Simulation summary

Within hybrid DFT (HSE06), hexagonal GaO₃Y (P6₃cm) is found to have a lattice thermal conductivity in its best direction at 300 K by the Boltzmann equation in HSE06 of 13.49 W/(m K).
Within hybrid DFT (HSE06), GaN₂Sc (Pmc2₁) is found to have a lattice thermal conductivity in its best direction at 300 K by the Boltzmann equation in HSE06 of 50.46 W/(m K) and a rise in the lattice thermal conductivity in HSE06 at 300 K with one isotope of each element of 2.2 %.
Hg₄MgTe₅ (I4̄) (temperature: 300) was studied in hybrid DFT (HSE06), where its lattice thermal conductivity in its best direction at 300 K by the Boltzmann equation in HSE06 equals 1.10 W/(m K), its mean lattice thermal conductivity with one isotope of each element at 300 K by the Boltzmann equation in HSE06 equals 1.08 W/(m K), its share of the heat-carrying phonons' scattering that is by four-phonon collisions at 300 K by the Boltzmann equation in HSE06 equals 28.5 %, its free path beyond which half of the heat is carried at 300 K by the Boltzmann equation in HSE06 equals 173.2 nm, its lattice thermal conductivity along a at 300 K by the Boltzmann equation in HSE06 equals 1.10 W/(m K) and its lattice thermal conductivity along b at 300 K by the Boltzmann equation in HSE06 equals 1.10 W/(m K).
Nb₂O₈TiZn (P2) was studied in hybrid DFT (HSE06), where its lattice thermal conductivity in its best direction at 300 K by the Boltzmann equation in HSE06 equals 4.41 W/(m K).